Formula & Space group & System & Method & Mo–P nearest-neighbour bond length for charge +3 [Å] & Mo–Al nearest-neighbour bond length for charge +2 [Å] & Mo–Al nearest-neighbour bond length for charge +1 [Å] & Mo–Al nearest-neighbour bond length for charge 0 [Å] \\
\hline
InAlP2 & P-4m2 & point defect Mo_i & HSE06 & 2.64 & 2.61 & 2.56 & 2.54 \\